HSE06//r2SCAN+rVV10 gives the removal of one surface atom as SiF(g) on H-terminated Si(111) surface, one H atop each top Si atom, after F substitution of 7.8 H nm⁻² (surface unit cell of 1.15 nm²) (remark: not checked against measurements; an upper bound) an E_rem, lowest value among the sites found, any ligands sourced from the surface of 6.03 eV.
rev-vdW-DF2//r2SCAN+rVV10 gives the removal of one surface atom as Ni(g) on initially bare Ni(110), after adsorbing 1.5 H per nm² (0.68 nm² cell) (remark: not checked against measurements; an upper bound; its electronic state is in doubt) an E_rem, lowest value among the sites found, any ligands sourced from the surface of 5.30 eV.
RPBE//r2SCAN+rVV10 gives the removal of one surface atom as MoBr3(g) on Br adsorbed on clean Mo(110), coverage 14.3 nm⁻² (surface unit cell of 0.84 nm²) (remark: not checked against measurements; a rebuilt layer, which a real surface needn't reach; an upper bound) an E_rem, lowest value among the sites found, any ligands sourced from the surface of 0.03 eV.
rev-vdW-DF2//r2SCAN+rVV10 predicts that the removal of one surface atom as SiH(g) on Si0.5Ge0.5(100) with 0.8 O atoms per nm² adsorbed onto its 2×1 phase of doubly H-occupied dimers (one H on each atom) (surface unit cell of 1.23 nm²) (remark: not checked against measurements; a rebuilt layer, which a real surface needn't reach; an upper bound; one random arrangement of the alloy) has an E_rem, lowest value among the sites found, any ligands sourced from the surface of 5.18 eV.
r2SCAN+rVV10 predicts that the removal of one surface atom as SiF4(g) on OH-terminated α-quartz SiO2(0001) (9.7 geminal OH per nm²) after uptake of 5.6 HF per nm² (surface unit cell of 1.44 nm²) (remark: not checked against measurements; an upper bound) has an E_rem, lowest value among the sites found, any ligands sourced from the surface of 3.51 eV.
RPBE//r2SCAN+rVV10 predicts that the removal of one surface atom as Ge(g) on bare buckled-dimer Ge(100), p(2×2) cell, following nitrogen adsorption to 3.1 × 10¹⁴ cm⁻² (surface unit cell of 1.28 nm²) (remark: not checked against measurements; a rebuilt layer, which a real surface needn't reach; an upper bound) has an E_rem, lowest value among the sites found, any ligands sourced from the surface of 4.04 eV.
HSE06//r2SCAN+rVV10 predicts that the removal of one surface atom as NH3(g) on AlN(10-10), with one NH2 on each top Al and one H on each top N, after adsorbing 8.6 HCl per nm² (surface unit cell of 0.93 nm²) (remark: not checked against measurements; an upper bound) has an E_rem, lowest value among the sites found, any ligands sourced from the surface of 0.55 eV.
r2SCAN+rVV10 gives the removal of one surface atom as H2O(g) on In2O3(111) (bixbyite, initially clean) + 2.3 H(ads) per nm² (surface unit cell of 1.78 nm²) (remark: not checked against measurements; an upper bound; electrons probably enter the slab's conduction band, so it's sensitive to the cell and method) an E_rem, lowest value among the sites found, any ligands sourced from the surface of 1.68 eV.
r2SCAN+rVV10 predicts that the removal of one surface atom as AlBr2(g) on initially bare Al(111), after adsorbing 10.9 Br per nm² (0.83 nm² cell) (remark: not checked against measurements; a rebuilt layer, which a real surface needn't reach; an upper bound) has an E_rem, lowest value among the sites found, any ligands sourced from the surface of 2.25 eV.
rev-vdW-DF2//r2SCAN+rVV10 predicts that the removal of one surface atom as Ir(g) on N adsorbed on clean Ir(111), coverage 1.3 nm⁻² (surface unit cell of 0.76 nm²) (remark: not checked against measurements; an upper bound) has an E_rem, lowest value among the sites found, any ligands sourced from the surface of 9.41 eV.
r2SCAN+rVV10 predicts that the removal of one surface atom as AlCl3(g) on initially clean amorphous Al2O3 after adsorption of 14.4 HCl/nm² (surface unit cell of 1.11 nm²) (remark: not checked against measurements; a rebuilt layer, which a real surface needn't reach; an upper bound; one patch of a glass that a learned potential made) has an E_rem, lowest value among the sites found, any ligands sourced from the surface of 1.66 eV.
r2SCAN+rVV10 predicts that the removal of one surface atom as GaF3(g) on GaN (0001) face bearing H2O on one in four first-layer Ga atoms and OH on all the others, once F has displaced 2.9 OH/nm² (surface unit cell of 1.05 nm²) (remark: not checked against measurements; an upper bound; the polar slab has an unscreened field; the starting surface has a lower form) has an E_rem, lowest value among the sites found, any ligands sourced from the surface of 7.60 eV.
rev-vdW-DF2//r2SCAN+rVV10 gives the removal of one surface atom as Ag(g) on Cl adsorbed on clean Ag(100), coverage 18.1 nm⁻² (surface unit cell of 1.33 nm²) (remark: not checked against measurements; a rebuilt layer, which a real surface needn't reach; an upper bound) an E_rem, lowest value among the sites found, any ligands sourced from the surface of 3.49 eV.
r2SCAN+rVV10 gives the removal of one surface atom as TiO(g) on initially unpassivated TiN(100) with oxygen adsorbed to an areal density of 1.4 atoms/nm² (surface unit cell of 0.71 nm²) (remark: not checked against measurements; a rebuilt layer, which a real surface needn't reach; an upper bound) an E_rem, lowest value among the sites found, any ligands sourced from the surface of 7.24 eV.
RPBE//r2SCAN+rVV10 gives the removal of one surface atom as TiCl4(g) on surface formed by adsorbing HCl on bare rutile TiO2(110) at an areal density of 5.2 nm⁻² (surface unit cell of 1.15 nm²) (remark: not checked against measurements; a rebuilt layer, which a real surface needn't reach; an upper bound; sensitive to the slab's thickness) an E_rem, lowest value among the sites found, any ligands sourced from the surface of -0.07 eV.
rev-vdW-DF2//r2SCAN+rVV10 gives the removal of one surface atom as CuO(g) on O adsorbed on clean Cu(110), coverage 11.2 nm⁻² (surface unit cell of 0.72 nm²) (remark: not checked against measurements; a rebuilt layer, which a real surface needn't reach; an upper bound; r2SCAN+rVV10's magnetism here may be an artefact) an E_rem, lowest value among the sites found, any ligands sourced from the surface of 5.78 eV.